DFT results

HfZr₂TiO₈ (hafnium zirconium titanium oxide) in P4̄m2; r2SCAN; cell volume per atom: 10.9 Å³/atom
LaAlO₃ (lanthanum aluminium oxide) in Imma; PBEsol; calculated direct band gap: 3.776 eV [experiment: LaAlO3 (perovskite, R-3c): band gap 5.6 eV]
CdHgCl₂Br₂ in P2₁/m, ordered, space group P21/m, 0% unlike pairs; LDA; calculated E_g: 1.79 eV
Pb₂ZrSnO₆ (lead zirconium tin oxide) in Pmm2; PBEsol; formation energy per atom: -2.03 eV per atom